Computed values

1. MgZrPd2 [Fm-3m], (110) surface, 11.4 Å film: mBEEF electron work function 3.98 eV
2. Cu, vanadium on a lattice site, 12.5% V substitution: PBEsol+DMFT highest long-lived on-site d-electron moment in the paramagnetic (PM) phase 2.911 μB, maximum equal-time d-shell moment 3.202 μB
3. TaIrRhZn [I-4m2, No. 119], neutral vacancy on the Ta sublattice, 32-site supercell, all Δμ = 0 relative to the elemental phases: hybrid DFT (HSE06) (remark: doubtful: it includes the strain energy of another functional's geometry) formation energy 4.45 eV
4. BaAg2AlSe4 [I222, No. 23], (010) slab, 10.7 Å thick layer: hybrid DFT (HSE06) (remark: doubtful: it includes the strain energy of another functional's geometry) specific surface energy 0.31 J m⁻²
5. GdBiO3 [Cm, No. 8]: hybrid DFT (HSE06) maximum spin magnetic moment on a single atom 6.842 μB
6. TiPtNiZn [I-4m2], (100) surface, 5.7 Å film: r2SCAN+rVV10 specific surface energy 2.46 J m⁻²
7. SC16 GaAs [Pa-3, No. 205], substitutional Ge impurity at the Ga site, 12.5% Ge substitution: DFT (r2SCAN) cell parameter a 6.987 Å, avg. dopant–NN distance (4 neighbors) 2.553 Å, relative change in mean atomic volume 0.952 %
8. ZnTa2O6 [Imm2, No. 44], (100) slab, 11.3 Å thick layer: DFT (PBEsol) conduction band minimum below the vacuum level 3.37 eV
9. IrZnIn2 [P63/mmc], (11-20) surface, 11.1 Å film: HSE12 theoretical energy gap 0.00 eV
10. Li2PdSb [F-43m, No. 216], neutral vacancy on the Pd sublattice, 32-atom simulation cell: DFT (r2SCAN) electronic density of states near the Fermi level (within about 0.4 eV) 0.318 states/eV per atom
11. BaMg2AgIn [I4mm, No. 107], neutral vacancy on the Mg sublattice, 45-atom simulation cell: DFT (r2SCAN) electronic density of states near the Fermi level (within about 0.4 eV) 0.665 states/eV per atom
12. MgZrPdZn [F-43m, No. 216], (110) slab, 4.6 Å thick layer: WC theoretical energy gap 0.00 eV
13. InNbO4 [C2/m, No. 12], (001) slab, 13.3 Å thick layer: hybrid DFT (HSE06) theoretical energy gap 4.41 eV
14. SrCuGa6 [P4/mmm, No. 123], neutral vacancy on the Ga sublattice (next to 2 Cu and 3 Ga), 32-site supercell, all Δμ = 0 relative to the elemental phases: vdW-DF3-opt2 (remark: doubtful: it includes the strain energy of another functional's geometry) formation energy 0.97 eV
15. W2CrSe4Te2 [P3m1, No. 156], substitutional As impurity at the Se site (site 1 of 4), substituted fraction x = 1/16: DD-r2SCANH (remark: doubtful: the moment doesn't fit the electron count, so bands are partly filled on this k-mesh) theoretical electronic gap between occupied and empty levels 0.000 eV, net μ_spin per cell 12.5 μB, maximum spin magnetic moment on a single atom 3.264 μB
16. CaO, substitutional Sc impurity at the Ca site, substituted fraction x = 1/16: DD-r2SCANH theoretical largest eigenvalue gap in the neighborhood of the Fermi level 5.936 eV, theoretical electronic gap between occupied and empty levels 0.000 eV; vs lab value: undoped CaO (Fm-3m): band gap = 6.9 eV (direct, optical)
17. VRh2Pt [Ama2, No. 40], neutral vacancy on the Rh sublattice (next to 2 Pt, 6 Rh and 4 V), 32-atom simulation cell: DFT (r2SCAN) electronic density of states near the Fermi level (within about 0.4 eV) 0.793 states/eV per atom
18. ordered PbS0.2Te0.8 [C2/m, No. 12], (100) slab, 12.9 Å thick layer: hybrid DFT (HSE06) theoretical energy gap 1.43 eV
19. BaSrMg5Ag5 [Pmmm, No. 47]: LAK (remark: doubtful: it includes the strain energy of another functional's geometry) E_f -0.13 eV/atom
20. CsRbCaCl4, (100) slab, around 8 Å in thickness: HSEsol conduction band minimum below the vacuum level 1.13 eV
21. VFe2Pd2Pt4 [Cm, No. 8]: DFT (r2SCAN) (remark: doubtful) electronic density of states near the Fermi level (within about 0.4 eV) 0.604 states/eV per atom, spin polarization P close to the Fermi level -45.25 %, maximum spin magnetic moment on a single atom 3.365 μB, mixing enthalpy with respect to Fmmm VFe2Pd6 and Fmmm VFe2Pt6 -11.35 meV atom⁻¹
22. TiAl6 [C2/m, No. 12], neutral vacancy on the Al sublattice (next to 12 Al), in the titanium-rich limit, using a cell of 56 atoms: DFT (r2SCAN) formation energy 0.70 eV
23. Ni5Al3 [Cmmm, No. 65], substitutional Cu impurity at the Al site (next to 4 Al and 8 Ni), substituted fraction x = 1/12: HISS electronic density of states near the Fermi level (within about 0.4 eV) 0.229 states/eV per atom
24. Nb4Mn6SiGe [P-3m1]: DFT (PBEsol) E_f -0.39 eV/atom
25. Cu2CdSiS2Te2 [Fmm2, No. 42], (110) slab, 8.6 Å thick layer: DFT (PBEsol) specific surface energy 0.51 J m⁻²
26. ZnNbF6 [P312, No. 149], neutral Nb interstitial, 24-atom simulation cell: TM electronic density of states near the Fermi level (within about 0.4 eV) 0.585 states/eV per atom
27. Ag8Sb [I4/mmm]: DFT (PBEsol) bulk modulus K 110 GPa
28. YB6 [Pm-3m, No. 221], substitutional Ru impurity at the Y site, substituted fraction x = 1/8: DFT (r2SCAN) (remark: doubtful: the cells may differ in a second way, such as a distortion that only some of them made, so their differences needn't come from the stated change) avg. dopant–NN distance (24 neighbors) 3.042 Å
29. Ba2SrAl2As4 [C2/m, No. 12]: hybrid DFT (HSE06) E_f -1.10 eV/atom
30. PdAuNiSn2 [P3m1], Pb substituting for Sn (next to 3 Ni and 3 Pd), 1 in 12: DFT (r2SCAN) electronic density of states near the Fermi level (within about 0.4 eV) 0.357 states/eV per atom
31. KH2MnPO5 [Pmn21], (100) surface, 8.5 Å film: mTASK (remark: not the ground state) maximum spin magnetic moment on a single atom 4.696 μB
32. Ca2ScO3 [Immm, No. 71], (001) slab, 4.9 Å thick layer: HSE03 electron work function 3.06 eV